Calculated properties

compound	symmetry	method	remark	result
Ti4CoCu	P4/mmm	r2SCAN meta-GGA	-	elastic constant (C11) 243 GPa; elastic constant (C12) 68.5 GPa; elastic constant (C13) 108 GPa; elastic constant (C33) 183 GPa; elastic constant (C44) 87.0 GPa; elastic constant (C66) 58.6 GPa
Nb2Ba2TeO10	Pbca	r2SCAN meta-GGA	-	elastic constant (C11) 176 GPa; elastic constant (C12) 50.5 GPa; elastic constant (C13) 57.7 GPa; elastic constant (C22) 115 GPa; elastic constant (C23) 49.7 GPa; elastic constant (C33) 145 GPa
La2Si2O7	C2/m	r2SCAN meta-GGA	elastically unstable	elastic constant (C44) 43.3 GPa; elastic constant (C55) 64.9 GPa; elastic constant (C66) 16.5 GPa; elastic constant (C15) -16.7 GPa; elastic constant (C25) 38.9 GPa; elastic constant (C35) 10.6 GPa
Ni4V3As4	Pm	r2SCAN meta-GGA	-	elastic constant (C11) 195 GPa; elastic constant (C12) 93.1 GPa; elastic constant (C13) 85.5 GPa; elastic constant (C22) 224 GPa; elastic constant (C23) 99.6 GPa; elastic constant (C33) 283 GPa
V2CdO4	I41/a	r2SCAN+U	-	elastic constant (C11) 256 GPa; elastic constant (C12) 126 GPa; elastic constant (C13) 152 GPa; elastic constant (C33) 196 GPa; elastic constant (C44) 70.2 GPa; elastic constant (C66) 35.4 GPa
SrMgSn(PO4)2	P-1	r2SCAN meta-GGA	-	elastic constant (C11) 79.5 GPa; elastic constant (C12) 31.3 GPa; elastic constant (C13) 20.6 GPa; elastic constant (C22) 74.7 GPa; elastic constant (C23) 25.0 GPa; elastic constant (C33) 72.2 GPa
C15H10CsNO5	P21	r2SCAN+rVV10	-	elastic constant (C44) 4.2 GPa; elastic constant (C55) 9.9 GPa; elastic constant (C66) 4.0 GPa; elastic constant (C15) -5.0 GPa; elastic constant (C25) -4.1 GPa; elastic constant (C35) -8.9 GPa
Cu2RbI3	Cmcm	r2SCAN+rVV10	-	elastic constant (C44) 13.6 GPa; elastic constant (C55) 17.1 GPa; elastic constant (C66) 5.5 GPa
RhYLa	P21/c	r2SCAN meta-GGA	-	elastic constant (C46) 1.1 GPa
Ba5Si4	C2/m	r2SCAN meta-GGA	-	elastic constant (C44) 30.6 GPa; elastic constant (C55) 15.5 GPa; elastic constant (C66) 22.8 GPa; elastic constant (C15) -5.2 GPa; elastic constant (C25) 1.0 GPa; elastic constant (C35) -14.3 GPa
rock-salt ThN	Fm-3m	r2SCAN meta-GGA	-	elastic constant (C11) 340 GPa; elastic constant (C12) 110 GPa; elastic constant (C44) 78.4 GPa
Zn4Ni4Sr3	I-43m	r2SCAN meta-GGA	-	elastic constant (C11) 109 GPa; elastic constant (C12) 47.2 GPa; elastic constant (C44) 30.1 GPa
Ca4Mg3Ir2	C2/m	r2SCAN meta-GGA	-	elastic constant (C11) 64.1 GPa; elastic constant (C12) 31.1 GPa; elastic constant (C13) 15.5 GPa; elastic constant (C22) 76.8 GPa; elastic constant (C23) 25.7 GPa; elastic constant (C33) 50.2 GPa
ZnAgPtLa2	P21/m	r2SCAN meta-GGA	-	elastic constant (C46) -0.7 GPa
Tb2Ni2Sn	Immm	r2SCAN meta-GGA	-	elastic constant (C44) 21.3 GPa; elastic constant (C55) 42.1 GPa; elastic constant (C66) 55.3 GPa
AgSb3	R-3m	r2SCAN+rVV10	-	elastic constant (C11) 104 GPa; elastic constant (C12) 43.2 GPa; elastic constant (C13) 62.2 GPa; elastic constant (C33) 86.1 GPa; elastic constant (C44) 48.7 GPa; elastic constant (C14) 25.0 GPa